DFT results

Task: estimate the r²SCAN+rVV10 result for Cu2ScTe3 (space group C2/m).
Answer: D(EF) with spin-orbit interaction 0.38 per eV per atom

Q: What does r²SCAN+rVV10 give for BaIn6Bi2 (space group P4/mmm)?
A: The absolute value of eQV_zz/h at the bismuth nucleus is 564 MHz and the highest Bi NQR frequency is 94.0 MHz.

Task: estimate the r²SCAN result for La2Te4SO14 (space group P-1).
Answer: mean net atomic charge of La from Bader analysis 2.29 e, mean net atomic charge of Te from Bader analysis 2.41 e, mean net atomic charge of S from Bader analysis 4.07 e and mean net atomic charge of O from Bader analysis -1.31 e

Task: estimate the r²SCAN+U+rVV10 result for CsAgFe2I8 (space group P-3).
Answer: hole effective mass in the ab plane 3.9 m_0 and hole mass parallel to the c-axis 2.1 m_0

Q: What does r²SCAN+rVV10 give for Ta4MoOSe9 (space group R3m)?
A: The mean net atomic charge of Ta from Bader analysis is 1.70 e, the mean net atomic charge of Mo from Bader analysis is 1.08 e, the mean net atomic charge of O from Bader analysis is -1.27 e and the mean net atomic charge of Se from Bader analysis is -0.74 e.

Task: estimate the r²SCAN result for Ra2GdAmO6 (space group Fm-3m).
Answer: modulus of the Gd atomic spin moment with SO coupling 6.80 Bohr magnetons and modulus of the Am atomic spin moment with SO coupling 3.78 Bohr magnetons

Task: estimate the r²SCAN result for EuRuOsP2 (space group I-4m2).
Answer: interband ε2 at 3 eV 14 and interband ε2 at 5 eV 8.0

Q: What does r²SCAN+U give for Ca2FeTa2O8 (space group C2/c)?
A: The magnetic moment on the iron atom is 3.42 Bohr magnetons.

Task: estimate the r²SCAN result for SrAlRuO6 (space group P312).
Answer: formation enthalpy -2.03 eV atom⁻¹

Q: What does r²SCAN+rVV10 give for Tl3Ce2NdS6 (space group C2/m)?
A: The n-type DOS effective mass is 7.5 m_0, the effective density of states at the conduction band edge at 300 K is 5.2e+20 cm^-3, the splitting between the lowest CB and the next like-spin CB is 0.00 eV, the energy offset to the CBM of the other spin channel is 0.32 eV, the density-of-states mass md* for holes is 13 m_0 and the Nv at 300 K is 1.2e+21 cm^-3.

Q: What does r²SCAN+rVV10 give for Rb2SiBr6 (space group Fm-3m)?
A: The formation enthalpy is -1.35 eV atom⁻¹.

Q: What does r²SCAN give for PdS (space group P42/mmc)?
A: The R(450 nm) is 44 %, the R(550 nm) is 49 %, the R(633 nm) is 46 % and the R(650 nm) is 46 %.

Q: What does r²SCAN give for HfCo2RuB (space group P4/mmm)?
A: The N(EF) is 0.37 per eV per atom.

Task: estimate the r²SCAN result for NaCaNi (space group P-3m1).
Answer: electric field gradient Vzz at Na 0.17 ×10²¹ V/m², asymmetry parameter of the electric field gradient at Na 0.00, absolute value of eQV_zz/h at the sodium nucleus 0.426 MHz, highest Na NQR frequency 0.213 MHz, electric field gradient Vzz at Ca -0.33 ×10²¹ V/m² and asymmetry parameter of the electric field gradient at Ca 0.00

Q: What does r²SCAN+rVV10 shifted to the HSE06 gap give for NaTl5Br6 (space group C2/m)?
A: The n∞ is 2.15, the electronic dielectric constant is 4.60, the refractive index at 589 nm is 2.26, the Δn(λ → ∞) is 0.017, the birefringence at a wavelength of 589 nm is 0.019 and the Abbe number (νd) is 13.

Task: estimate the r²SCAN+rVV10 result for Na2ThBr6 (space group Pnnm).
Answer: absolute value of eQV_zz/h at the thorium nucleus 441 MHz and highest Th NQR frequency 125 MHz

Task: estimate the r²SCAN result for VP3 (space group Imm2).
Answer: worst-axis resistivity scaling figure of merit ρ0 × λ 239 ×10⁻¹⁶ Ω m²

Task: estimate the r²SCAN result for Sc2IrZn (space group P4/mmm).
Answer: Sc 3d partial density of states at the Fermi level per eV per Sc atom 0.66, Ir 5d partial density of states at the Fermi level per eV per Ir atom 0.15 and Zn 3d partial density of states at the Fermi level per eV per Zn atom 0.020

Q: What does r²SCAN give for Hf4AlBi2 (space group I4/mcm)?
A: The net magnetic moment μ is 0.28 μB per atom.

Q: What does r²SCAN give for AgZn2 (space group C2/m)?
A: The CIE 1976 lightness is 84, the CIELAB a* is 3, the CIELAB yellow-blue coordinate b* is -4 and the chroma (C*ab) is 5.

Q: What does r²SCAN+rVV10 give for La8Ir3PTe4 (space group R-3m)?
A: The La 5d partial density of states at the Fermi level per eV per La atom is 0.82, the La 4f partial density of states at the Fermi level per eV per La atom is 0.077, the Ir 5d partial density of states at the Fermi level per eV per Ir atom is 0.11, the P 3p partial density of states at the Fermi level per eV per P atom is 0.18, the Te 5s partial density of states at the Fermi level per eV per Te atom is 0.010 and the Te 5p partial density of states at the Fermi level per eV per Te atom is 0.13.

Task: estimate the r²SCAN+U result for Ba2LaCu3O6 (space group P4/mmm).
Answer: mean net atomic charge of Ba from Bader analysis 1.54 e, mean net atomic charge of La from Bader analysis 2.12 e, mean net atomic charge of Cu from Bader analysis 0.86 e and mean net atomic charge of O from Bader analysis -1.29 e

Task: estimate the HSE06 result for C7H14CuN4S2 (space group P21).
Answer: calculated direct band gap 3.14 eV

Q: What does r²SCAN+rVV10 give for AsS (space group C2/m)?
A: The absolute value of eQV_zz/h at the sulfur nucleus is 34.4 MHz and the highest S NQR frequency is 17.6 MHz.

Task: estimate the r²SCAN+U+rVV10 result for Na2CeMnCl8 (space group P2/m).
Answer: volume 25.8 Å³/atom

Task: estimate the r²SCAN result for α-Si3N4.
Answer: hole effective mass in the ab plane 33 m_0 and hole mass parallel to the c-axis 0.51 m_0

Q: What does r²SCAN give for LiHgZn2F8 (space group Cmmm)?
A: The antiferromagnetic ordering temperature is 17 K, the mean-field transition temperature TMF is 44 K, the ΘCW is -40 K, the magnon band width is 23 meV and the spin-wave velocity along the fastest direction is 21 km/s.

Q: What does r²SCAN give for CeMn2B6 (space group Immm)?
A: The volume is 9.2 Å³/atom.

Q: What does r²SCAN give for Ca3Ag3Al8 (space group Immm)?
A: The volume is 20.2 Å³/atom.

Task: estimate the r²SCAN result for Hf4GaSiC2 (space group P-6m2).
Answer: electric field gradient Vzz at C 0.22 ×10²¹ V/m² and asymmetry parameter of the electric field gradient at C 0.00

Q: What does r²SCAN give for PrB2O4Cl (space group P-1)?
A: The modulus of rigidity is 38.9 GPa, the Young's modulus is 101 GPa, the Poisson's ratio is 0.30, the mass density is 4.10 g cm⁻³, the bulk modulus (K) is 76.5 GPa and the elastic anisotropy (universal index) is 3.1.

Q: What does HSE06 give for beta-ThCl4?
A: The calculated bandgap is 5.32 eV.